Simulation summary

Task: estimate the PBE result for N substituting for C in Y2CH2 (P-3m1) (1 in 6).
Answer: N(E) within ~0.4 eV of EF 0.180 states/eV per atom

Task: estimate the r2SCAN result for a neutral vacancy on the Al sublattice (site 1 of 2) in LaYAl6 (P-6m2) (48-site supercell).
Answer: N(E) within ~0.4 eV of EF 0.355 states/eV per atom

Q: What does PBE+D3(BJ) give for Te at the S position in ordered Bi2Se0.5S0.5 (P-3m1) (1 out of 6)?
A: The N(E) within ~0.4 eV of EF is 0.426 states/eV per atom.

Q: What does LDA give for silver subfluoride (Ag2F) (P-3m1)?
A: The N(E) within ~0.4 eV of EF is 0.122 states/eV per atom.

Q: What does PBE give for Ge at the Si position in 1H-CaAlSi (P-6m2) (1 out of 8)?
A: The N(E) within ~0.4 eV of EF is 0.356 states/eV per atom.

Task: estimate the revPBE result for Cu3Au-type Cu3Pt (remark: doubtful).
Answer: N(E) within ~0.4 eV of EF 0.407 states/eV per atom

Task: estimate the PBE result for La3ZnO4 (P-43m) (remark: doubtful).
Answer: N(E) within ~0.4 eV of EF 0.511 states/eV per atom

Task: estimate the vdW-DF-cx result for a neutral vacancy on the As sublattice in rock-salt aluminum arsenide (Fm-3m) (54-site supercell) (remark: doubtful).
Answer: N(E) within ~0.4 eV of EF 0.282 states/eV per atom